First-principles data

According to HSE06 + spin-orbit coupling, the InAsP (P content 75%)–In0.3125Al0.6875As0.5P0.5 heterointerface, pseudomorphic on InP(001) has an electron barrier from the first layer into the second of 0.479 eV, a hole barrier from the first layer into the second of 0.101 eV, a calculated first layer's gap of 1.09 eV and a calculated second layer's gap of 1.67 eV.
At the r²SCAN+rVV10 level, the Mg3Si2O5(OH)4 bilayer (space group No. 185) shows a gap between the layers' outermost nuclei of 2.12 Å.